Formula  Symmetry  System  Functional  Remark  Result
Sr4AgCu3  Pmm2  -  vdW-DF  -  density of states within about 0.2 eV of the Fermi energy 0.546 states/eV per atom
tetragonal LaLuP2  P4/mmm  -  LDA  -  density of states within about 0.2 eV of the Fermi energy 0.102 states/eV per atom
tetragonal NdScSb  I4/mmm  -  HSE06  -  density of states within about 0.2 eV of the Fermi energy 0.378 states/eV per atom; spin polarization near the Fermi level 66.02 %; maximum local spin moment 3.393 Bohr magnetons
trigonal SrFe2Se6  P-31m  -  mTASK  -  density of states within about 0.2 eV of the Fermi energy 0.351 states/eV per atom; spin polarization near the Fermi level -43.19 %; maximum local spin moment 2.856 Bohr magnetons
VRe  Imma  on the lattice of VCr  SCAN  -  density of states within about 0.2 eV of the Fermi energy 0.446 states/eV per atom; average Fermi velocity 7.023 10⁵ m/s
cubic CuGe  P213  -  rMS-RPBEl  -  density of states within about 0.2 eV of the Fermi energy 0.348 states/eV per atom
hexagonal Zr3Mo3Ge2Si  P-62m  -  r²SCAN  -  density of states within about 0.2 eV of the Fermi energy 1.024 states/eV per atom
tetragonal MgMoIr2  P4/mmm  -  GW (G₀W₀@PBEsol)  -  density of states within about 0.2 eV of the Fermi energy 0.491 states/eV per atom; average Fermi velocity 6.694 10⁵ m/s
orthorhombic AuLi2  Immm  -  SCAN  -  density of states within about 0.2 eV of the Fermi energy 0.241 states/eV per atom; average Fermi velocity 8.631 10⁵ m/s
In2O2Te  I4/mmm  -  HSE06  -  density of states within about 0.2 eV of the Fermi energy 0.151 states/eV per atom
hexagonal Hf3Zr3CoBi2  P-62m  +1% biaxial strain in (0001), no Poisson relaxation  r²SCAN  -  density of states within about 0.2 eV of the Fermi energy 0.657 states/eV per atom; strain energy E_s 3.649 meV/atom; average in-plane stress (tensile positive) 2.716 GPa
VPd5  Cmmm  -0.8% biaxial strain in the (100) plane  PBEsol  -  density of states within about 0.2 eV of the Fermi energy 1.021 states/eV per atom; spin polarization near the Fermi level 23.86 %; maximum local spin moment 0.503 Bohr magnetons; strain energy E_s 1.339 meV/atom; average in-plane stress (tensile positive) -1.890 GPa
cubic PtAg3  Pm-3m  -  HSE06  doubtful  density of states within about 0.2 eV of the Fermi energy 0.248 states/eV per atom
cubic ZnRhTe  F-43m  biaxially strained by -2.4% in the (110) plane  r²SCAN  -  density of states within about 0.2 eV of the Fermi energy 0.437 states/eV per atom; average Fermi velocity 6.407 10⁵ m/s; strain energy E_s 8.980 meV/atom; average in-plane stress (tensile positive) -3.130 GPa
orthorhombic Lu2ZnNi2  Immm  -3% strain applied along the [100] axis  PBEsol  -  density of states within about 0.2 eV of the Fermi energy 0.670 states/eV per atom; strain energy E_s 5.631 meV/atom; uniaxial stress (+ tensile, − compressive) -3.276 GPa
monoclinic Ti2Al2C3  C2/m  applied [001]–[010] shear of +6.75%  WC  -  density of states within about 0.2 eV of the Fermi energy 0.370 states/eV per atom
tetragonal CaLaIr4As4  P4/mmm  biaxially strained by +3% in the (001) plane  vdW-DF-cx  -  density of states within about 0.2 eV of the Fermi energy 0.640 states/eV per atom
rhombohedral CuInSn2O6  R3  +2% strain along [11-20], no Poisson relaxation  OFR2  doubtful: the average over energy may be far from the value at the Fermi level itself, and can even change the other way  density of states within about 0.2 eV of the Fermi energy 0.717 states/eV per atom
orthorhombic Pd5Cu  Cmmm  biaxially strained by -0.75% in the (001) plane  r²SCAN  -  density of states within about 0.2 eV of the Fermi energy 1.294 states/eV per atom; strain energy E_s 0.902 meV/atom; average in-plane stress (tensile positive) -1.181 GPa
tetragonal Cu4Si  I4/m  +1% strain along [110], no Poisson relaxation  rVV10  -  density of states within about 0.2 eV of the Fermi energy 0.257 states/eV per atom
tetragonal WAl2OF5  I4mm  lattice fixed to that of WTl2OF5  SOGGA11  doubtful: the average over energy may be far from the value at the Fermi level itself, and can even change the other way  density of states within about 0.2 eV of the Fermi energy 0.612 states/eV per atom
monoclinic NiAgCu2  P2/m  +2% biaxial strain in (100), no Poisson relaxation  LDA  -  density of states within about 0.2 eV of the Fermi energy 0.516 states/eV per atom; average Fermi velocity 5.062 10⁵ m/s; strain energy E_s 12.44 meV/atom; average in-plane stress (tensile positive) 7.599 GPa
Ta2N  P-31m  -1.5% biaxial strain in the (0001) plane  PBEsol  -  density of states within about 0.2 eV of the Fermi energy 0.346 states/eV per atom; average in-plane stress (tensile positive) -7.331 GPa
Fe2Pb  P-3m1  -  PBEsol  -  density of states within about 0.2 eV of the Fermi energy 0.957 states/eV per atom; spin polarization near the Fermi level -57.47 %; maximum local spin moment 2.728 Bohr magnetons